Simulation summary

1. Ru(0001), with a quarter layer of O in hcp hollows (2×2), C atom (in C5H5; bonded to H and 2 C, and to Ru of the surface; C-C 1.43 to 1.47 Å, C-surface Ru 2.24 Å; one of 3 alike) of the adsorbed product of the step RuCp2 → Ru(C5H5)* + C5H5*, coverage 0.99 per nm²: r2SCAN ΔSCF on r2SCAN+rVV10 geometries (remark: its lab check passed, but had no case like this; the product may have lower forms) carbon 1s electron binding energy below the Fermi level after calibration against a single experimental peak 283.98 eV
2. pristine RuAl(110), C atom (in C5MoO5; bonded to O and Mo; one of 2 alike) of reacted Mo(CO)6 (split into C5MoO5 (on Al and Ru) and CO (on Al and Ru)), coverage 1.00 per nm²: r2SCAN ΔSCF on r2SCAN+rVV10 geometries (remark: its lab check passed, but had no case like this; other products may be lower) carbon 1s electron binding energy below the Fermi level after calibration against a single experimental peak 285.72 eV
3. hydroxylated monoclinic ZrO2 (-111) facet with 4.5 μ-OH groups per nm², C atom (in C5HF6O2; bonded to O and 2 C; one of 2 alike) of reacted hexafluoroacetylacetone (enol) (split into C5HF6O2 (on Zr) and H (on O)), coverage 0.75 per nm²: r2SCAN ΔSCF on r2SCAN+rVV10 geometries (remark: its lab check passed, but had no case like this; other products may be lower; less sure, as electrons probably drifted into a level that the hole pulls down) C 1s XPS binding energy referred to the vacuum level of the surface before adsorption and calibrated to a single measured peak 292.72 eV
4. Ir(111) surface with a 1/4 ML (2×2) oxygen overlayer in fcc hollow sites, C atom (in C2H5; bonded to 3 H and C) of reacted AlEt3 (split into C4H10Al (on Ir and O) and C2H5 (on O)), coverage 0.98 per nm²: PBEsol ΔSCF on r2SCAN+rVV10 geometries (remark: its lab check passed, but had no case like this; other products may be lower) carbon 1s electron binding energy below the Fermi level after calibration against a single experimental peak 284.06 eV
5. non-crystalline SiO2 carrying 4.1 OH per nm² of surface, C atom (in a molecule with no bond to the surface; bonded to H and 2 C; one of 3 alike) of intact adsorbed pyridine, coverage 0.69 per nm²: PBEsol ΔSCF on r2SCAN+rVV10 geometries (remark: its lab check passed, but had no case like this; one small patch, and a learned potential made the glass; the surface is metastable, as it has a lower form) C 1s XPS binding energy referred to the vacuum level of the surface before adsorption and calibrated to a single measured peak 290.61 eV
6. pristine surface of amorphous InGaZnO4, C atom (in a molecule with no bond to the surface; bonded to H and 3 F) of intact adsorbed CHF3, coverage 0.86 per nm²: r2SCAN ΔSCF on r2SCAN+rVV10 geometries (remark: its lab check passed, but had no case like this; one small patch, and a learned potential made the glass; less sure, as electrons probably drifted into a level that the hole pulls down) C 1s XPS binding energy referred to the vacuum level of the surface before adsorption and calibrated to a single measured peak 298.33 eV
7. gaseous (tert-butylimido)tris(dimethylamido)tantalum (Ta(NtBu)(NMe2)3), C atom (bonded to N and 3 C), isolated molecule: RPBE ΔSCF on r2SCAN+rVV10 geometries (remark: its lab check passed, but lacked some of these elements) C 1s photoelectron peak position on a vacuum-referenced binding-energy scale calibrated with one experimental line 290.82 eV, XPS chemical shift of C 1s vs. C bonded to 4 H in CH4(g) -0.02 eV
8. pristine Cu(111), C atom (bonded to 4 C) of intact adsorbed tBuCOOH, coverage 1.14 per nm²: RPBE ΔSCF on r2SCAN+rVV10 geometries (remark: its lab check passed, but had no case like this; the hole is probably overscreened in this small cell; a charge-transfer final state, so the main line may lie higher) carbon 1s electron binding energy below the Fermi level after calibration against a single experimental peak 286.04 eV